Calculated properties

Task: estimate the r2SCAN meta-GGA result for an In atom (with a share of the trapped electrons; neighbours O at 2.14, 2.23, 2.35 and 2.62 Å; nearest metal Zn at 2.90 Å; 4.02 Å from the defect) at interstitial H (charge -1; as a hydroxyl; nearest metals Zn at 2.4 Å, Ga at 2.5 Å, In at 2.6 Å, Zn at 2.7 Å and Zn at 2.7 Å) in a-InGaZnO (In:Ga:Zn = 1:4:1) (remark: such values missed their lab check, which had only other elements; a learned potential made the glass; it may ionize in a larger cell; metals trap two of the electrons, and in HSE06 such forms are almost never as stable as charge +1).
Answer: ¹¹⁵In NMR quadrupolar coupling parameter C_Q -309 MHz and electric-field-gradient (EFG) asymmetry η 0.66

Task: estimate the LAK on r2SCAN geometries result for an In atom (bonded to 5 O and 1 H; to 6 O without the defect; 2.12 Å from the defect) at an O vacancy holding one H (charge +1; as H on metal; the missing O was bonded to 4 In; nearest metals In at 2.0 Å, In at 2.2 Å, In at 2.3 Å, In at 2.6 Å and In at 3.6 Å) in amorphous In-Ga-O with In:Ga = 2:1 (remark: such values missed their lab check, which had only other elements; a learned potential made the glass; the sign means little, as η is near 1).
Answer: ¹¹⁵In NMR quadrupolar coupling parameter C_Q -206 MHz

Q: What does HSE06 on r2SCAN geometries give for an In atom (bonded to 5 O; 3.78 Å from the defect) at interstitial H (charge -1; as H on metal; nearest metals In at 1.8 Å, In at 2.0 Å, Ga at 3.1 Å, Ga at 3.5 Å and Ga at 3.7 Å) in amorphous In-Ga-O with In:Ga = 1:1 (remark: such values missed their lab check, which had only other elements; a learned potential made the glass; usually not the lowest form at this charge)?
A: The ¹¹⁵In NMR quadrupolar coupling parameter C_Q is -141 MHz.

Q: What does HSE06 on r2SCAN geometries give for an In atom (bonded to 5 O; 2.89 Å from the defect) at interstitial H (charge +1; as a hydroxyl; nearest metals Ga at 2.3 Å, In at 2.6 Å, In at 2.7 Å, In at 2.9 Å and In at 2.9 Å) in amorphous In-Ga-Zn oxide (In:Ga:Zn = 2:3:1) (remark: such values missed their lab check, which had only other elements; a learned potential made the glass)?
A: The ¹¹⁵In NMR quadrupolar coupling parameter C_Q is 226 MHz.

Task: estimate the HSE06 on r2SCAN geometries result for an In atom (bonded to 6 O; 3.75 Å from the defect) at an O vacancy (charge 0; the missing O was bonded to 4 In; nearest metals In at 1.7 Å, In at 2.0 Å, In at 2.5 Å, In at 2.9 Å and Zn at 3.7 Å) in a-InGaZnO (In:Ga:Zn = 10:1:1) (remark: such values missed their lab check, which had only other elements; a learned potential made the glass).
Answer: ¹¹⁵In NMR quadrupolar coupling parameter C_Q 258 MHz

Task: estimate the r2SCAN meta-GGA result for an In atom (neighbours O at 2.08, 2.08, 2.09 and 2.41 Å; H at 1.71 Å; nearest metal Zn at 2.84 Å; 1.71 Å from the defect) at an O vacancy with one H 3.3 Å away (charge -1; as H on metal; the missing O was bonded to 2 In and 2 Zn; the metals nearest to the vacant site are In at 1.6 Å, Zn at 1.8 Å, Zn at 2.0 Å, Zn at 2.3 Å and Zn at 3.6 Å) in a-InGaZnO (In:Ga:Zn = 5:1:6) (remark: such values missed their lab check, which had only other elements; a learned potential made the glass; it may ionize in a larger cell; metals trap two of the electrons, and in HSE06 such forms are almost never as stable as charge +1; the sign means little, as η is near 1).
Answer: ¹¹⁵In NMR quadrupolar coupling parameter C_Q -244 MHz and electric-field-gradient (EFG) asymmetry η 0.94

Q: What does HSE06 on r2SCAN geometries give for an In atom (bonded to 6 O; 3.98 Å from the defect) at interstitial H (charge -1; as H on metal; nearest metals Ga at 1.6 Å, Ga at 2.9 Å, In at 2.9 Å, In at 3.0 Å and Ga at 3.2 Å) in amorphous In-Ga-O with In:Ga = 3:1 (remark: such values missed their lab check, which had only other elements; a learned potential made the glass; usually not the lowest form at this charge)?
A: The ¹¹⁵In NMR quadrupolar coupling parameter C_Q is -184 MHz.

Q: What does HSE06 on r2SCAN geometries give for an In atom (bonded to 5 O; 3.59 Å from the defect) at interstitial H (charge -1; as H on metal; nearest metals In at 1.9 Å, In at 1.9 Å, Ga at 3.2 Å, Ga at 3.3 Å and Ga at 3.3 Å) in a-InGaZnO (In:Ga:Zn = 3:1:1) (remark: such values missed their lab check, which had only other elements; a learned potential made the glass; usually not the lowest form at this charge; the sign means little, as η is near 1)?
A: The ¹¹⁵In NMR quadrupolar coupling parameter C_Q is -285 MHz.

Q: What does r2SCAN with semicore states give for an In atom (bonded to 5 O at 2.05 to 2.25 Å) in amorphous In2O3 (defect-free, quenched sample 7) (remark: such values missed their lab check, which had only other elements; a learned potential made the glass; the sign means little, as η is near 1)?
A: The ¹¹⁵In NMR quadrupolar coupling parameter C_Q is -226 MHz.

Q: What does LAK on r2SCAN geometries give for an In atom (bonded to 5 O at 2.08 to 2.15 Å) in amorphous In-Zn oxide (In:Zn = 5:1) (defect-free, quenched sample 3) (remark: such values missed their lab check, which had only other elements; a learned potential made the glass; the sign means little, as η is near 1)?
A: The ¹¹⁵In NMR quadrupolar coupling parameter C_Q is 123 MHz.

Task: estimate the LAK on r2SCAN geometries result for an In atom (bonded to 5 O; 3.76 Å from the defect) at an O vacancy with one H 3.0 Å away (charge -1; as H on metal; the missing O was bonded to 1 In and 3 Zn; the metals nearest to the vacant site are Zn at 1.4 Å, Zn at 1.5 Å, In at 2.1 Å, Zn at 2.5 Å and Zn at 3.2 Å) in amorphous In-Zn-O with In:Zn = 1:3 (remark: such values missed their lab check, which had only other elements; a learned potential made the glass; it may ionize in a larger cell; metals trap two of the electrons, and in HSE06 such forms are almost never as stable as charge +1; the sign means little, as η is near 1).
Answer: ¹¹⁵In NMR quadrupolar coupling parameter C_Q 133 MHz

Task: estimate the r2SCAN meta-GGA result for an In atom (bonded to 4 O; 3.48 Å from the defect) at an O vacancy holding two H (charge +2; as one H on metal and a hydroxyl; the missing O was bonded to 4 In; nearest metals In at 1.9 Å, In at 2.4 Å, In at 2.5 Å, In at 2.9 Å and Zn at 3.5 Å) in amorphous In-Zn-O with In:Zn = 2:1 (remark: such values missed their lab check, which had only other elements; a learned potential made the glass).
Answer: ¹¹⁵In NMR quadrupolar coupling parameter C_Q 364 MHz and electric-field-gradient (EFG) asymmetry η 0.12

Task: estimate the HSE06 on r2SCAN geometries result for an In atom (bonded to 6 O; 2.80 Å from the defect) at interstitial H (charge +1; as a hydroxyl; nearest metals Ga at 2.5 Å, In at 2.6 Å, In at 2.7 Å, In at 2.8 Å and In at 2.8 Å) in a-InGaZnO (In:Ga:Zn = 3:2:1) (remark: such values missed their lab check, which had only other elements; a learned potential made the glass).
Answer: ¹¹⁵In NMR quadrupolar coupling parameter C_Q 180 MHz

Q: What does HSE06 on r2SCAN geometries give for an In atom (bonded to 5 O; to 6 O without the defect; 2.60 Å from the defect) at an O vacancy holding one H (charge -1; as H on metal; the missing O was bonded to 3 In; nearest metals In at 2.1 Å, In at 2.6 Å, In at 2.6 Å, Ga at 2.6 Å and Ga at 3.1 Å) in a-InGaZnO (In:Ga:Zn = 2:1:3) (remark: such values missed their lab check, which had only other elements; a learned potential made the glass; the structure isn't a minimum in HSE06; it may ionize in a larger cell; metals trap two of the electrons, and in HSE06 such forms are almost never as stable as charge +1)?
A: The ¹¹⁵In NMR quadrupolar coupling parameter C_Q is 296 MHz.

Q: What does LAK on r2SCAN geometries give for an In atom (bonded to 5 O; to 6 O without the defect; 3.47 Å from the defect) at interstitial H (charge -1; as H on metal; nearest metals Zn at 1.7 Å, In at 1.9 Å, In at 3.1 Å, Zn at 3.2 Å and In at 3.2 Å) in a-InGaZnO (In:Ga:Zn = 4:1:1) (remark: such values missed their lab check, which had only other elements; a learned potential made the glass; usually not the lowest form at this charge)?
A: The ¹¹⁵In NMR quadrupolar coupling parameter C_Q is 240 MHz.

Task: estimate the HSE06 on r2SCAN geometries result for an In atom (bonded to 6 O and 1 H; to 6 O without the defect; 1.97 Å from the defect) at interstitial H (charge -1; as H on metal; nearest metals Zn at 1.7 Å, In at 2.0 Å, Zn at 2.8 Å, In at 3.3 Å and Zn at 3.4 Å) in a-InGaZnO (In:Ga:Zn = 1:1:4) (remark: such values missed their lab check, which had only other elements; a learned potential made the glass; usually not the lowest form at this charge).
Answer: ¹¹⁵In NMR quadrupolar coupling parameter C_Q 166 MHz

Task: estimate the LAK on r2SCAN geometries result for an In atom (bonded to 5 O at 2.07 to 2.25 Å) in a-InGaZnO (In:Ga:Zn = 2:1:1) (quenched structure 8, no defects) (remark: such values missed their lab check, which had only other elements; a learned potential made the glass).
Answer: ¹¹⁵In NMR quadrupolar coupling parameter C_Q 127 MHz

Task: estimate the HSE06 on r2SCAN geometries result for an In atom (bonded to 6 O; 2.70 Å from the defect) at interstitial H (charge +1; as a hydroxyl; nearest metals Zn at 2.2 Å, In at 2.6 Å, In at 2.7 Å, In at 2.7 Å and In at 2.9 Å) in amorphous In-Zn-O with In:Zn = 1:1 (remark: such values missed their lab check, which had only other elements; a learned potential made the glass).
Answer: ¹¹⁵In NMR quadrupolar coupling parameter C_Q 177 MHz

Q: What does r2SCAN meta-GGA give for an In atom (bonded to 6 O; 3.84 Å from the defect) at an O vacancy with one H 4.0 Å away (charge -1; as H on metal; the missing O was bonded to 2 In and 2 Zn; the metals nearest to the vacant site are In at 1.3 Å, In at 1.7 Å, In at 2.8 Å, Zn at 3.8 Å and Ga at 3.8 Å) in a-InGaZnO (In:Ga:Zn = 3:1:2) (remark: such values missed their lab check, which had only other elements; a learned potential made the glass; metals trap two of the electrons, and in HSE06 such forms are almost never as stable as charge +1)?
A: The ¹¹⁵In NMR quadrupolar coupling parameter C_Q is -161 MHz and the electric-field-gradient (EFG) asymmetry η is 0.23.